Calculated properties

HSE12s gives orthorhombic CuTe (remark: doubtful) a N(E) within ~0.2 eV of EF of 0.284 states/eV per atom.
vdW-DF3-opt1 gives SnReS₄ (R3m, No. 160) a N(E) within ~0.2 eV of EF of 0.396 states/eV per atom.